Calculated properties

BEEF-vdW on rev-vdW-DF2 geometries run on bare tetragonal SrTiO3(001), TiO2-ended, ordered monolayer of the thiol C8H18S (R-SH → RS* + H*, R = octyl, H* on a surface anion), packing density 4.95 molecules/nm², 3 per supercell (remark: this kind of calculation missed its lab check; such changes were mostly too negative; protons moved, so the layer isn't quite the equation's product) finished: coating-induced vacuum level shift without band bending = -0.21 eV
r2SCAN on r2SCAN+rVV10 geometries run on AlN(10-10) with one NH2 on each surface Al atom and one H on each surface N atom, Cl atom (in Cl3Si; bonded to Si; Cl-Si 2.21 Å) of the adsorbed product of the step N-H* + SiCl4 → N-SiCl3* + HCl, at a coverage of 1.08/nm² (remark: the product may have lower forms) finished: ground-state Bader charge of Cl = -0.77 e, QTAIM charge of Cl in the presence of the core hole, including the hole's charge = 0.01 e, increase in the adsorbate's Bader electron population with the core hole (an overestimate of the charge transfer) = 0.14
r2SCAN run on amorphous In-Ga-Zn oxide (In:Ga:Zn = 1:1:2), 11 O atoms (those within 4 Å of the defect) at an O vacancy holding one H (charge -1; as H on metal; the missing O was bonded to 1 In, 1 Ga and 1 Zn; nearest metals Ga at 1.7 Å, In at 2.2 Å, Zn at 2.4 Å, Zn at 3.1 Å and Zn at 3.2 Å) (remark: not checked against measurements; a learned potential made the glass; it may ionize in a larger cell; metals trap two of the electrons, and in HSE06 such forms are almost never as stable as charge +1; without the cell's charged background, about 0.2 eV higher per unit of positive charge) finished: average defect-induced change in the initial-state O 1s binding energy of the same atoms = -0.07 eV
r2SCAN run on interstitial Cu at the Σ13 (510)[001] symmetric tilt grain boundary in rock-salt TiN, most stable site, one solute atom per 0.91 nm² finished: solute-to-nearest-N distance for the Cu solute = 1.98 Å, solute-to-nearest-Ti distance for the Cu solute = 2.63 Å, net Bader charge of the Cu solute = -0.29 e, V_Voronoi of the Cu solute = 20.3 Å³
r2SCAN on r2SCAN+rVV10 geometries run on bare monoclinic HfO2(-111), surface Hf atom (bonded to 6 O, and to O of the adsorbate; 1.1 Å below the adsorbate-free surface's top heavy atom; one of 3 alike) beside the adsorbed product of the step Ti(OiPr)4 → Ti(OiPr)3* + OiPr*, coverage 0.76 per nm² (remark: the product may have lower forms) finished: ground-state Bader charge of Hf = 2.65 e, QTAIM charge of Hf in the presence of the core hole, including the hole's charge = 2.79 e, full span of initial-state Hf 4f7/2 XPS shifts within the set of like atoms (highest − lowest) = 0.34 eV
ωB97M-V/C-PCM//B3LYP-D4 run on the aqueous cleavage of the Si-Si bond of Si(SiH3)2(OH)-SiH3 (a cluster model of silicon) by two HF, 3 further explicit waters, etchant at 1 mol/L, its parts already together, associative path (remark: this method missed its lab check) finished: reactant-complex free energy at 25 °C, referenced to the free reactants = 35.2 kJ/mol
optB88-vdW//rev-vdW-DF2 run on CH2CHCCH_ads → CH2CHCC_ads + H_ads on aluminum-terminated Ni2Al3(10-11) (remark: not checked against measurements) finished: surface reaction energy ΔE, each adsorbate in its own cell = 0.36 eV
rev-vdW-DF2//r2SCAN+rVV10 run on α-cristobalite SiO2(101) with 4.9 single silanols per nm², reaction O-SiMe2(OMe)* + O3 → O-SiMe(OMe)(OOOMe)* (oxidant's insertion; following O-H* + SiMe2(OMe)2 → O-SiMe2(OMe)* + MeOH; the grafted Si is bonded to one O of the surface), 1.63 nm² cell (remark: not checked against measurements) finished: adsorption energy before reaction (negative if bound) = -0.27 eV, reaction energy with the separated reactants as the zero of energy, to the product = -2.73 eV
LDA run on an NbOI2-type monolayer of TiOF2, in a form that is antipolar, with alternate rows of cells reversed, on the polar form's lattice (remark: not checked against measurements; the polar form is unstable) finished: energy relative to the polar phase = -15.20 meV per 8-atom cell
G0W0@ωB97X-D3(BJ)//ωB97X-D3(BJ) run on gaseous SnF4(OMe2), name: (dimethyl ether)tetrafluorotin (remark: not checked against measurements) finished: BE of occupied level 8 (levels counted from the highest, degeneracies grouped) = 15.6 eV, BE of occupied level 9 (levels counted from the highest, degeneracies grouped) = 15.8 eV, BE of occupied level 10 (levels counted from the highest, degeneracies grouped) = 16.3 eV, BE of occupied level 11 (levels counted from the highest, degeneracies grouped) = 18.0 eV, BE of occupied level 12 (levels counted from the highest, degeneracies grouped) = 18.0 eV, BE of occupied level 13 (levels counted from the highest, degeneracies grouped) = 18.1 eV
HSE06 ΔSCF run on a-Al2O3/a-InGaZn4O7 stack, O atom (bonded to 1 Zn at 2.04 Å and 2 In at 2.11 to 2.16 Å; 2.8 Å from the defect's centre; 2.6 Å into the amorphous InGaZn4O7 from the interface) at interstitial O (charge -2; 2.2 Å into the amorphous InGaZn4O7 from the interface) in a stack (remark: atoms' shifts narrowly missed their lab check; one small model of the interface; includes a wider rearrangement of the stack) finished: ΔBE(O 1s) vs. the interior mean of defect-free amorphous InGaZn4O7 = -1.11 eV
PBEsol run on a 4-atom Sb cluster on bare RuAl(110), lowest heaped or upright form finished: minimum Sb–Sb distance within the cluster = 2.84 Å, shortest distance to a surface Ru atom = 2.56 Å, total Bader charge of the cluster = 0.01 e, Hirshfeld-partitioned net spin moment on the supported cluster = 0.0 μB, cluster adhesion energy referenced to the unrelaxed gas-phase cluster in its supported shape (positive means bound) = 8.16 eV
r2SCAN on HSE06 geometries run on monoclinic ZrO2, N_{O}-Y_{Zr} complex, charge -1, spin 1/2, on the O site with 4 Zr at a mean 2.21 Å, about C1 symmetry, nucleus: O with 4 Zr at 2.14 to 2.34 Å, 2.62 Å from the atom with the most spin (remark: this charge is never the stable one) finished: ¹⁷O nuclear quadrupole coupling e²Qq/h = -0.82 MHz, Voronoi spin population of the atom = 0.034 electrons
HSE06 run on 4H-SiC [P63mc, hexagonal], Sc_{Si}-H_{i} complex, ground-state configuration in each charge state (remark: not checked against measurements) finished: (0/2−) CTL above the VBM = 2.62 eV, pressure coefficient of ε(0/-2) − EV = 5 meV/GPa, pressure coefficient of the (0/-2) transition level relative to the conduction band, as depth below the CBM = -3 meV/GPa
PBEsol on r2SCAN geometries run on TiSi [Pnma, orthorhombic], vacancy-mediated potassium diffusion, Si-site substitution plus Si vacancy, b < c < a cell convention (remark: not checked against measurements; an upper bound; activation energies built on it missed their lab check) finished: Em along [010] = 2.28 eV, upper limit of the migration energy within the (100) plane = 4.26 eV, upper-bound activation energy for migration in three dimensions = 4.39 eV, highest transition-state energy among the impurity hops, referenced to the ground-state impurity–vacancy complex = 2.28 eV
r2SCAN on a learned potential's geometries run on additional Cl atom in a-Ta4N5, average over simulation cells (remark: a learned potential made the glass; too high, as those sites weren't relaxed in DFT) finished: median excess energy of the other sites over the most stable one = 4.01 eV
RPBE on r2SCAN geometries run on RhSi [Pnma, orthorhombic], solute Cu atoms, Δμi ≤ 0 and vacancy E_f ≥ 0 as the only bounds on the rich limits, no limits from other compounds (remark: the same calculation in r2SCAN missed its lab check) finished: equilibrium activation energy for diffusion by the Si vacancy mechanism, relative to its most stable site (Rh-rich limit) = 1.53 eV, activation energy for Si-vacancy-mediated diffusion at equilibrium under Si-rich conditions, referenced to the most stable site = 5.46 eV
PBEsol run on anatase polymorph of TiO2 with substitution of 1 Ti by Sb and 1 O by N in every 16 formula units, lowest-energy arrangement found, relaxed stress-free, SG Pm, a ≤ b per the ideal anatase lattice, single domain at 0 K with strain fixed (remark: the same calculation in r2SCAN+rVV10 missed its lab check) finished: large-signal permittivity along b over ±1 MV/cm = 57.0, polarization change ΔP along b under a field of 1 MV/cm applied in the stiffer sense = 4.95 μC/cm², Wst (1 MV/cm, E ∥ b, stiffer sense) = 2.46 J/cm³, field-induced polarization at 1 MV/cm along b in the softer sense = 4.97 μC/cm², energy-storage density W at E = 1 MV/cm (E ∥ b, softer polarity) = 2.48 J/cm³
HSE06 on r2SCAN geometries run on Zn2SnO4 (P4122) with Mo on 12.5% of the Zn sites (3.1×10²¹ cm⁻³), periodic array of neutral dopants, site beside 6 O, at the undoped r2SCAN lattice, no spin-orbit coupling (remark: not checked against measurements; the valence band edge is ill-defined) finished: shift due to doping of the lowest-energy majority-spin level arising from the splitting of the valence band maximum (VBM) = -0.214 eV, majority-spin spectral weight of the lowest VBM sublevel = 23 %, ΔE_VBM (doped − undoped, 2nd-lowest sublevel, maj. spin) = -0.154 eV, spectral weight of the next-to-lowest majority-spin level formed by the splitting of the top of the valence band = 24 %, shift on doping of the third-lowest level into which the valence band edge splits, majority spin = 0.023 eV, share of spectral weight in the third-lowest sublevel of the split VBM, majority spin = 23 %
transition-state theory on PBEsol run on Rh adatom at a close-packed Nb(110) step (remark: the same calculation in r2SCAN+rVV10 missed its lab check on barriers; the prefactor is assumed, and may be tenfold off) finished: kex,down per path (T = 25 °C) = 1200 s⁻¹, kex,down per path (T = 100 °C) = 83000 s⁻¹, kex,down per path (T = 250 °C) = 1e+07 s⁻¹, kex,down per path (T = 400 °C) = 1.4e+08 s⁻¹
HISS run on C [Fd-3m, cubic], B_{i}, spin magnetic moments of 0 and 1 μB in charge states +1 and 0, respectively, metastable in charge state +1 (remark: such values missed their lab check) finished: Franck–Condon shift dFC in charge state +1, from the geometry of charge state 0 = 0.17 eV, HR factor, q = +1, starting at the q = 0 geometry = 2.0, ħω_eff, charge state q = +1, along the +1/0 configuration coordinate = 85 meV, Franck–Condon shift dFC in charge state 0, from the geometry of charge state +1 = 0.13 eV, HR factor, q = 0, starting at the q = +1 geometry = 1.8, ħω_eff, charge state q = 0, along the +1/0 configuration coordinate = 74 meV
ωB97X-D3(BJ) run on gaseous Cr(CO)4(PH3)⁺, quartet, cation of: tetracarbonyl(phosphine)chromium (remark: a ground state's spin is unsure) finished: Cr partial atomic charge (Hirshfeld) = 0.29 e, net charge on each carbonyl ligand from Hirshfeld population analysis = 0.10 e, sum of Hirshfeld atomic charges over the phosphine ligand = 0.30 e, Hirshfeld spin population on the Cr atom = 2.63, Hirshfeld spin population per carbonyl ligand = 0.07, Hirshfeld spin population on the PH₃ ligand = 0.10
ωB97M-V//ωB97X-D3(BJ) run on the gas-phase abstraction GeCl2 + SiCl3 → GeCl + SiCl4 finished: heat of reaction ΔH at 298 K = -58.5 kJ/mol, ΔG_rxn (100 °C, 1 bar) = -44.3 kJ/mol, ΔG_rxn (200 °C, 1 bar) = -40.6 kJ/mol, ΔG_rxn (300 °C, 1 bar) = -36.8 kJ/mol, ΔG_rxn (400 °C, 1 bar) = -33.1 kJ/mol
PBE0-D3(BJ)//ωB97X-D3(BJ) run on the gas-phase oxidative addition Ru(Me-amd)2(CO) + N2H4 → Ru(Me-amd)2(NH2)2(CO), Me-amd: N,N'-dimethylacetamidinate (remark: the same calculation in ωB97M-V missed its lab check on activation energies; spin-contaminated) finished: activation enthalpy at 298 K relative to the separated reactants on the singlet surface = 152.9 kJ/mol
r2SCAN run on amorphous oxide with a metal composition of In:Ga:Zn = 1:2:1, Ga atom (bonded to 4 O and 1 H; to 4 O without the defect; 1.80 Å from the defect) at an O vacancy holding one H (charge -1; as H on metal; the missing O was bonded to 1 In and 2 Ga; nearest metals Ga at 1.9 Å, Ga at 1.9 Å, Zn at 3.0 Å, Ga at 3.1 Å and Ga at 3.2 Å) (remark: such values missed their lab check; a learned potential made the glass; it may ionize in a larger cell; metals trap two of the electrons, and in HSE06 such forms are almost never as stable as charge +1; includes a lasting rearrangement of the glass) finished: ⁷¹Ga QCC (C_Q) = 13.8 MHz, EFG asymmetry parameter η = 0.85
r2SCAN run on amorphous InGaO_x (In/Ga = 1/1), Ga atom (bonded to 4 O; 2.66 Å from the defect) at interstitial H (charge -1; as H on metal; nearest metals Ga at 1.6 Å, In at 2.0 Å, Ga at 2.7 Å, In at 2.7 Å and Ga at 3.3 Å) (remark: such values missed their lab check; a learned potential made the glass; usually not the lowest form at this charge) finished: ⁷¹Ga QCC (C_Q) = 25.2 MHz, EFG asymmetry parameter η = 0.53
PBE0-D3(BJ)//ωB97X-D3(BJ) run on gaseous Ti(vinyl)(NMe2)3, name: tris(dimethylamido)(vinyl)titanium (remark: not checked against measurements) finished: vertical ionization potential = 7.55 eV, adiabatic IE with rearrangement upon ionization = 6.90 eV, adiabatic electron affinity (EA_a) = 0.50 eV, anion vertical detachment energy = 1.00 eV
RPBE//r2SCAN+rVV10 run on Si(111) capped by a monolayer of F, one on each topmost Si, etch step F2(g) → F (on a further Si) + F (on its neighbour Si and a further Si), with the surface's Si-Si parted (the first reaction of F2 near the Si-Si back bond of (*Si)3SiF), surface area of 1.15 nm² per cell (remark: r2SCAN+rVV10 missed its lab check on barriers; a structure isn't fully relaxed; another bond may react more easily) finished: transition-state energy relative to the separated reactants = 0.55 eV
r2SCAN + Landauer transport run on (10-16)[1-210] STGB in hcp Zr (remark: this method missed its lab check; the boundary changed form in its last relaxation) finished: resistance–area product (RA) = 2.56 fΩ m², electron reflection coefficient R (mean) = 60.3 %, conductance per area from the Landauer formula = 0.2357 ×10¹⁵ S/m²
PBEsol on HSE06 geometries run on bixbyite In2O3 [Ia-3], N on O's site next to N on O's site, charge +2, spin 1, about C2 symmetry finished: N↑ − N↓ summed over all In atoms = 0.19 electrons, N↑ − N↓ summed over all N atoms = 1.54 electrons, N↑ − N↓ summed over all O atoms = 0.27 electrons
RPBE run on rock-salt TaC, Au_{Ta} (remark: not checked against measurements) finished: isotropic elastic dipole (positive for lattice expansion) = 8.8 eV
RPBE on r2SCAN geometries run on W-site K in amorphous W36Si14N50, unweighted average over sites (remark: not checked against measurements; a learned potential made the glass; only 1 site gave a value; sites were chosen for an easy hop of the host's atom) finished: binding energy of the solute–V_W pair at neighbouring sites (positive = bound) = 0.80 eV